DFT results

| Crystal | System | Theory | Remark | Result |
|---|---|---|---|---|
| polar orthorhombic Hf₀.₇₅Zr₀.₂₅O₂ (space group 29) with cation-site Ga at 6.25% and compensating O vacancies on 1.56% of the O sublattice | zero external stress, one Hf₂₃Zr₇Ga₂O₆₃ SQS supercell, one domain, index 1 for the long axis and 3 for the polar axis, pointing along P relative to fluorite | GGA-PBEsol | not checked against measurements | piezoelectric constant e33 -1.24 C/m²; piezoelectric constant e31 -1.65 C/m²; piezoelectric constant e32 -1.51 C/m²; piezoelectric constant e15 -0.30 C/m²; piezoelectric constant e24 0.82 C/m² |
| polar orthorhombic HfO₂ (space group 29) with cation-site Mg at 6.25% and compensating O vacancies on 3.12% of the O sublattice | zero external stress, one Hf₃₀Mg₂O₆₂ SQS supercell, one domain, index 1 for the long axis and 3 for the polar axis, pointing along P relative to fluorite | r²SCAN | not checked against measurements | piezoelectric constant e33 -0.77 C/m²; piezoelectric constant e31 -1.12 C/m²; piezoelectric constant e32 -1.07 C/m²; piezoelectric constant e15 -0.09 C/m²; piezoelectric constant e24 0.60 C/m² |
| wurtzite AlN containing 16.7 at.% indium relative to total cations | (0001) film, 0% epitaxial strain, one Al₄₀In₈N₄₈ SQS supercell, single-domain state | r²SCAN+rVV10 | not checked against measurements | piezoelectric constant e33 1.37 C/m²; piezoelectric constant e31 -0.60 C/m²; piezoelectric constant e15 -0.36 C/m²; piezoelectric constant e31,f of a clamped film -1.00 C/m² |
| polar orthorhombic Hf₀.₅Zr₀.₅O₂ (space group 29) with cation-site Ca at 3.12% and compensating O vacancies on 1.56% of the O sublattice | zero external stress, one Zr₁₆Hf₁₅CaO₆₃ SQS supercell, one domain, index 1 for the long axis and 3 for the polar axis, pointing along P relative to fluorite | HSE | not checked against measurements | piezoelectric constant e33 -1.16 C/m²; piezoelectric constant e31 -1.61 C/m²; piezoelectric constant e32 -1.52 C/m²; piezoelectric constant e15 -0.26 C/m²; piezoelectric constant e24 0.55 C/m² |
| polar orthorhombic ZrO₂ (space group 29) with cation-site La at 6.25% and compensating O vacancies on 1.56% of the O sublattice | zero external stress, one Zr₃₀La₂O₆₃ SQS supercell, one domain, index 1 for the long axis and 3 for the polar axis, pointing along P relative to fluorite | r²SCAN+rVV10 | not checked against measurements | piezoelectric constant e33 -1.68 C/m²; piezoelectric constant e31 -1.65 C/m²; piezoelectric constant e32 -1.93 C/m²; piezoelectric constant e15 -0.29 C/m²; piezoelectric constant e24 0.68 C/m² |
| Pca2₁ ZrO₂ with 3.12% Ge on the cation sites | zero external stress, one Zr₃₁GeO₆₄ SQS supercell, one domain, index 1 for the long axis and 3 for the polar axis, pointing along P relative to fluorite | HSE | not checked against measurements | piezoelectric constant e33 -1.51 C/m²; piezoelectric constant e31 -2.30 C/m²; piezoelectric constant e32 -1.85 C/m²; piezoelectric constant e15 -0.41 C/m²; piezoelectric constant e24 0.78 C/m² |
| wurtzite AlN alloyed with Be at 8.33% of the metal sites and O at 8.33% of the non-metal sites | zero external stress, random alloy modelled by one Al₄₄Be₄N₄₄O₄ SQS, no domain walls | HSE | not checked against measurements | piezoelectric constant e33 1.61 C/m²; piezoelectric constant e31 -0.41 C/m²; piezoelectric constant e15 -0.25 C/m²; piezoelectric constant e31,f of a clamped film -0.85 C/m² |
| Sc-doped polar orthorhombic (Pca2_1) ZrO₂ with Sc on 6.25% of cation sites, compensating vacancies on 1.56% and uncompensated vacancies on 3.12% of the O sites | zero external stress, one Zr₃₀Sc₂O₆₁ SQS supercell, one domain, index 1 for the long axis and 3 for the polar axis, pointing along P relative to fluorite | r²SCAN+rVV10 | not checked against measurements | piezoelectric constant e33 -1.90 C/m²; piezoelectric constant e31 -1.30 C/m²; piezoelectric constant e32 -1.70 C/m²; piezoelectric constant e15 -0.17 C/m²; piezoelectric constant e24 0.69 C/m² |
| polar orthorhombic (Pca21) Hf0.5Zr0.5O2 with Ge on 6.25% of the cation sites | (111) film at -1% biaxial strain, one quasi-random Hf15Zr15Ge2O64 cell, single domain, axis 1 the long one and 3 along the polarization as counted from fluorite | DFT-LDA | not checked against measurements | piezoelectric constant e33 -2.07 C/m²; piezoelectric constant e31 -1.75 C/m²; piezoelectric constant e32 -1.88 C/m²; piezoelectric constant e15 -0.28 C/m²; piezoelectric constant e24 0.91 C/m² |